[r²SCAN] Sc3Ru5Si2 in P4/mbm, no. 127 (remark: metallic, and in good metals electrons carry most of the heat): ratio of bulk to shear moduli (K/G) = 2.08, longitudinal acoustic velocity = 6.22 km/s, transverse sound velocity = 3.37 km/s, average elastic wave velocity v_m = 3.76 km/s, Debye temperature (Θ_D) = 449 K, minimal lattice thermal conductivity (k_min) = 1.2 W/m·K
[r²SCAN] Ta2CoNiIr2Zn2 in P-4m2, no. 115 (remark: metallic, and in good metals electrons carry most of the heat): ratio of bulk to shear moduli (K/G) = 3.87, longitudinal acoustic velocity = 4.62 km/s, transverse sound velocity = 2.02 km/s, average elastic wave velocity v_m = 2.28 km/s, Debye temperature (Θ_D) = 282 K, minimal lattice thermal conductivity (k_min) = 0.83 W/m·K
[r²SCAN] CaCu5Ge2 in Immm, no. 71 (remark: metallic, and in good metals electrons carry most of the heat): ratio of bulk to shear moduli (K/G) = 2.77, longitudinal acoustic velocity = 4.67 km/s, transverse sound velocity = 2.31 km/s, average elastic wave velocity v_m = 2.59 km/s, Debye temperature (Θ_D) = 310 K, minimal lattice thermal conductivity (k_min) = 0.84 W/m·K
[r²SCAN] Y2Ru2Al in C2/c, no. 15 (remark: metallic, and in good metals electrons carry most of the heat): ratio of bulk to shear moduli (K/G) = 2.97, longitudinal acoustic velocity = 4.86 km/s, transverse sound velocity = 2.34 km/s, average elastic wave velocity v_m = 2.63 km/s, Debye temperature (Θ_D) = 288 K, minimal lattice thermal conductivity (k_min) = 0.71 W/m·K
[r²SCAN] ZrRuGe in Ima2, no. 46 (remark: metallic, and in good metals electrons carry most of the heat): ratio of bulk to shear moduli (K/G) = 1.92, longitudinal acoustic velocity = 6.06 km/s, transverse sound velocity = 3.36 km/s, average elastic wave velocity v_m = 3.74 km/s, Debye temperature (Θ_D) = 438 K, minimal lattice thermal conductivity (k_min) = 1.1 W/m·K
[r²SCAN] TiNi5Al4 in P4/mmm, no. 123 (remark: metallic, and in good metals electrons carry most of the heat): ratio of bulk to shear moduli (K/G) = 2.74, longitudinal acoustic velocity = 6.48 km/s, transverse sound velocity = 3.21 km/s, average elastic wave velocity v_m = 3.60 km/s, Debye temperature (Θ_D) = 468 K, minimal lattice thermal conductivity (k_min) = 1.4 W/m·K
[r²SCAN+rVV10] Nb3Se5Cl7 in P21/m: ratio of bulk to shear moduli (K/G) = 1.59, longitudinal acoustic velocity = 2.98 km/s, transverse sound velocity = 1.75 km/s, average elastic wave velocity v_m = 1.94 km/s, Debye temperature (Θ_D) = 197 K, minimal lattice thermal conductivity (k_min) = 0.42 W/m·K
[r²SCAN+rVV10] Na3AsSe3 in P213: ratio of bulk to shear moduli (K/G) = 1.84, longitudinal acoustic velocity = 3.29 km/s, transverse sound velocity = 1.85 km/s, average elastic wave velocity v_m = 2.06 km/s, Debye temperature (Θ_D) = 211 K, minimal lattice thermal conductivity (k_min) = 0.46 W/m·K
[r²SCAN] Mn3Ga2Al in Cmmm, no. 65 (remark: metallic, and in good metals electrons carry most of the heat): ratio of bulk to shear moduli (K/G) = 1.41, longitudinal acoustic velocity = 5.47 km/s, transverse sound velocity = 3.31 km/s, average elastic wave velocity v_m = 3.65 km/s, Debye temperature (Θ_D) = 451 K, minimal lattice thermal conductivity (k_min) = 1.2 W/m·K
[r²SCAN] BaMgF4 in Cmc21: ratio of bulk to shear moduli (K/G) = 1.79, longitudinal acoustic velocity = 4.84 km/s, transverse sound velocity = 2.74 km/s, average elastic wave velocity v_m = 3.04 km/s, Debye temperature (Θ_D) = 372 K, minimal lattice thermal conductivity (k_min) = 0.97 W/m·K; vs experimental value: longitudinal speed of sound 4.807 km/s (orthorhombic, 293 K, Hill average of measured single-crystal constants, ultrasonic pulse), transverse speed of sound 2.704 km/s (orthorhombic, 293 K, Hill average of single-crystal constants, ultrasonic pulse), Debye temperature 367.4 K (orthorhombic, 293 K, from elastic constants, from room-temperature elastic constants, Hill average, ultrasonic pulse)
[r²SCAN] MnPd4Pt4 in I4/mmm, no. 139 (remark: metallic, and in good metals electrons carry most of the heat): ratio of bulk to shear moduli (K/G) = 2.99, longitudinal acoustic velocity = 4.40 km/s, transverse sound velocity = 2.12 km/s, average elastic wave velocity v_m = 2.38 km/s, Debye temperature (Θ_D) = 287 K, minimal lattice thermal conductivity (k_min) = 0.79 W/m·K
[r²SCAN] La5Sc3 in Cmmm (remark: metallic, and in good metals electrons carry most of the heat): ratio of bulk to shear moduli (K/G) = 1.81, longitudinal acoustic velocity = 3.21 km/s, transverse sound velocity = 1.81 km/s, average elastic wave velocity v_m = 2.01 km/s, Debye temperature (Θ_D) = 189 K, minimal lattice thermal conductivity (k_min) = 0.38 W/m·K